First-principles data

When intermetallic LaNiRhGa in No. 160 is calculated with r²SCAN, the La 5d PDOS at E_F (states/eV/La atom) is 0.50, the La 4f PDOS at E_F (states/eV/La atom) is 0.064, the Ni 3d PDOS at E_F (states/eV/Ni atom) is 0.45, the Rh 4d PDOS at E_F (states/eV/Rh atom) is 0.35, the Ga 4s PDOS at E_F (states/eV/Ga atom) is 0.030 and the Ga 4p PDOS at E_F (states/eV/Ga atom) is 0.38.

When calcium cadmium fluoride (CaCd4F10) in No. 139 is calculated with r²SCAN, the energy above the ground-state hull is 1 meV/atom, the atomization energy per atom is 3.85 eV atom⁻¹ and the volumetric mass density is 5.74 g/cm^3.

When Ag2HgSiTeSe3 in Cm is calculated with HSE06, the calculated direct band gap is 0.86 eV, the calculated SOC-corrected band gap is 0.79 eV and the calculated direct gap E_g,dir with spin-orbit coupling included is 0.79 eV.

When intermetallic Sc3Ru in No. 71 is calculated with r²SCAN, the ε_2^inter(3 eV) is 14 and the ε_2^inter(5 eV) is 7.7.

We ran r²SCAN on BaPd2Zn in R-3m and found that its ε_2^inter(0.5 eV) is 38, its ε_2^inter(0.75 eV) is 34, its ε_2^inter(1 eV) is 18, its ε_2^inter(1.25 eV) is 11, its ε_2^inter(1.5 eV) is 8.7 and its ε_2^inter(2 eV) is 8.5.

We ran r²SCAN+rVV10 on Y6BiSe5 in C2/m and found that its wavelength of the reflectance dip is 540 nm and its reflectance at the local minimum of the reflection spectrum is 17 %.

When intermetallic InGa9Sn2 in No. 123 is calculated with r²SCAN, the avg. Bader charge (In) is 0.19 e, the avg. Bader charge (Ga) is -0.04 e and the avg. Bader charge (Sn) is 0.07 e.

We ran r²SCAN on Ca2Al5 in C2/m and found that its ε_2^inter(3 eV) is 17 and its ε_2^inter(5 eV) is 3.9.

When intermetallic ZrTiAl in No. 63 is calculated with r²SCAN, the Zr 4d PDOS at E_F (states/eV/Zr atom) is 0.65, the Ti 3d PDOS at E_F (states/eV/Ti atom) is 0.91 and the Al 3p PDOS at E_F (states/eV/Al atom) is 0.13.

We ran HSE06 on Ca2MnN3 in P-1 and found that its calculated electronic band gap is 1.69 eV.

We ran r²SCAN+rVV10 on C10H8Br2Cl2CuN2 in No. 14 and found that its V_zz(N) is -5.38 ×10²¹ V/m², its EFG asymmetry parameter η at the N site is 0.13, its magnitude of the N quadrupole coupling constant is 2.66 MHz, its highest ν_NQR(N) is 2.08 MHz, its V_zz(Cu) is -8.44 ×10²¹ V/m² and its EFG asymmetry parameter η at the Cu site is 0.02.

We ran r²SCAN on Na5GaGe2 in P21/m and found that its r2SCAN band gap without spin-orbit coupling is 0.43 eV.

When lithium cadmium zirconium fluoride (Li2CdZrF8) in No. 82 is calculated with r²SCAN, the enthalpy of formation is -3.40 eV atom⁻¹.

When rubidium protactinium telluride (Rb3PaTe4) in No. 65 is calculated with HSE06, the calculated direct band gap is 1.82 eV, the calculated SOC-corrected band gap is 1.32 eV and the calculated direct gap E_g,dir with spin-orbit coupling included is 1.62 eV.

We ran r²SCAN+U+rVV10 on CuNiF2 in R-3m and found that its volume dependence of the magnetic moment, ∂ln m/∂ln V is 0.03 and its B is 25.9 GPa.

We ran r²SCAN on Rb2ThUN4 in P2/m and found that its mean atomic volume is 19.1 Å³/atom.